gaseous AlBr3(CO), name: tribromo(carbonyl)aluminium
functional: CCSD(T)//ωB97X-D3(BJ)
remark: not checked against measurements
IP_vert: 10.59 eV
IP_ad: 10.08 eV
electron affinity at the fixed neutral geometry: 0.36 eV
EA_adiab: 1.63 eV
anion vertical detachment energy: 2.66 eV

Mo + Hf system (two neutral atoms in free space), head-on approach along the lowest potential curve found, at the stated c.m. energy
functional: scalar-relativistic r²SCAN
remark: not checked against measurements; lacks spin-orbit coupling, which matters here
r_min(E = 1 eV): 1.760 Å
r_min(E = 3 eV): 1.691 Å
r_min(E = 10 eV): 1.550 Å
r_min(E = 30 eV): 1.371 Å
r_min(E = 100 eV): 1.144 Å